Simulation summary

DFT-r2SCAN run on Ag1 S1 Se1 Y1 (P2_1), at a temperature of 300 K finished: median mean free path of heat-carrying phonons = 17 nm, median vg (heat carriers) = 1.9 km s⁻¹, median phonon lifetime (heat-carrying modes) = 8.6 ps
DFT-r2SCAN run on Cu2 O5 Sr2 (Pbam), at a temperature of 300 K finished: median mean free path of heat-carrying phonons = 13 nm, median vg (heat carriers) = 3.0 km s⁻¹, median phonon lifetime (heat-carrying modes) = 3.8 ps
DFT-r2SCAN run on SmPO4 (P21/c), at 600 K finished: median mean free path of heat-carrying phonons = 8.8 nm, median vg (heat carriers) = 2.8 km s⁻¹, median phonon lifetime (heat-carrying modes) = 2.9 ps
DFT-r2SCAN run on 211 MAX phase V2AlC, at a temperature of 600 K finished: median mean free path of heat-carrying phonons = 32 nm, median vg (heat carriers) = 3.4 km s⁻¹, median phonon lifetime (heat-carrying modes) = 9.1 ps
r2SCAN+rVV10 run on S4 Sn3 (C2/m), at a temperature of 300 K finished: median mean free path of heat-carrying phonons = 6.4 nm, median vg (heat carriers) = 1.9 km s⁻¹, median phonon lifetime (heat-carrying modes) = 3.7 ps
r2SCAN+U run on Fr2 O5 Ti2 (C2/m), at a temperature of 600 K finished: median mean free path of heat-carrying phonons = 2.4 nm, median vg (heat carriers) = 2.0 km s⁻¹, median phonon lifetime (heat-carrying modes) = 2.3 ps
DFT-r2SCAN run on Na6WP4 (P63mc), at 600 K finished: median mean free path of heat-carrying phonons = 14 nm, median vg (heat carriers) = 2.3 km s⁻¹, median phonon lifetime (heat-carrying modes) = 5.3 ps
DFT-r2SCAN run on B2 Ba2 Ca1 O6 (C2/m), at a temperature of 300 K finished: median mean free path of heat-carrying phonons = 18 nm, median vg (heat carriers) = 2.5 km s⁻¹, median phonon lifetime (heat-carrying modes) = 6.4 ps
DFT-r2SCAN run on α-Hf2O(PO4)2, at a temperature of 600 K finished: median mean free path of heat-carrying phonons = 15 nm, median vg (heat carriers) = 2.8 km s⁻¹, median phonon lifetime (heat-carrying modes) = 4.1 ps
DFT-r2SCAN run on La4 Mg1 O13 Si3 (P6_3), at a temperature of 600 K finished: median mean free path of heat-carrying phonons = 6.7 nm, median vg (heat carriers) = 2.8 km s⁻¹, median phonon lifetime (heat-carrying modes) = 2.4 ps
DFT-r2SCAN run on half-Heusler ScPdSb, at a temperature of 300 K finished: median mean free path of heat-carrying phonons = 60 nm, median vg (heat carriers) = 2.4 km s⁻¹, median phonon lifetime (heat-carrying modes) = 22 ps
r2SCAN+rVV10 run on Bi1 F1 O1 (Pnma), at a temperature of 300 K finished: median mean free path of heat-carrying phonons = 3.7 nm, median vg (heat carriers) = 1.8 km s⁻¹, median phonon lifetime (heat-carrying modes) = 2.7 ps
DFT-r2SCAN run on Al1 Cu4 (P2_13), at a temperature of 600 K finished: median mean free path of heat-carrying phonons = 9.2 nm, median vg (heat carriers) = 2.5 km s⁻¹, median phonon lifetime (heat-carrying modes) = 2.9 ps
r2SCAN+U run on Ba4 Mn2 O7 (Cmce), at a temperature of 300 K finished: median mean free path of heat-carrying phonons = 58 nm, median vg (heat carriers) = 2.6 km s⁻¹, median phonon lifetime (heat-carrying modes) = 17 ps
r2SCAN+U run on orthorhombic perovskite NdTiO3, at a temperature of 300 K finished: median mean free path of heat-carrying phonons = 43 nm, median vg (heat carriers) = 2.9 km s⁻¹, median phonon lifetime (heat-carrying modes) = 12 ps
DFT-r2SCAN run on LaYO3 (Ibca), at 300 K finished: median mean free path of heat-carrying phonons = 83 nm, median vg (heat carriers) = 2.9 km s⁻¹, median phonon lifetime (heat-carrying modes) = 25 ps
r2SCAN+rVV10 run on S2 Sn1 (R-3m), at a temperature of 300 K finished: median mean free path of heat-carrying phonons = 52 nm, median vg (heat carriers) = 3.0 km s⁻¹, median phonon lifetime (heat-carrying modes) = 15 ps
DFT-r2SCAN run on Mg2 Mo1 N4 Sr1 (Pmn2_1), at a temperature of 600 K finished: median mean free path of heat-carrying phonons = 42 nm, median vg (heat carriers) = 3.3 km s⁻¹, median phonon lifetime (heat-carrying modes) = 9.1 ps
r2SCAN+rVV10 run on Mo1 Rb2 S4 (Pnma), at a temperature of 300 K finished: median mean free path of heat-carrying phonons = 7.4 nm, median vg (heat carriers) = 1.7 km s⁻¹, median phonon lifetime (heat-carrying modes) = 4.2 ps
r2SCAN+U run on Cl6 Cr1 Na3 (P-31c), at a temperature of 300 K finished: median mean free path of heat-carrying phonons = 15 nm, median vg (heat carriers) = 1.8 km s⁻¹, median phonon lifetime (heat-carrying modes) = 6.8 ps
r2SCAN+rVV10 run on Ag1 Rb1 Se4 (P2_12_12_1), at a temperature of 300 K finished: median mean free path of heat-carrying phonons = 13 nm, median vg (heat carriers) = 1.3 km s⁻¹, median phonon lifetime (heat-carrying modes) = 8.9 ps
r2SCAN+U run on Mn1 O7 P2 (P-1), at a temperature of 300 K finished: median mean free path of heat-carrying phonons = 23 nm, median vg (heat carriers) = 3.6 km s⁻¹, median phonon lifetime (heat-carrying modes) = 6.8 ps
DFT-r2SCAN run on Ca1 Mg1 O4 Sn1 (Imma), at a temperature of 300 K finished: median mean free path of heat-carrying phonons = 37 nm, median vg (heat carriers) = 3.5 km s⁻¹, median phonon lifetime (heat-carrying modes) = 9.8 ps
DFT-r2SCAN run on Ba1 S4 Sc2 (Cmcm), at a temperature of 600 K finished: median mean free path of heat-carrying phonons = 8.0 nm, median vg (heat carriers) = 2.6 km s⁻¹, median phonon lifetime (heat-carrying modes) = 3.3 ps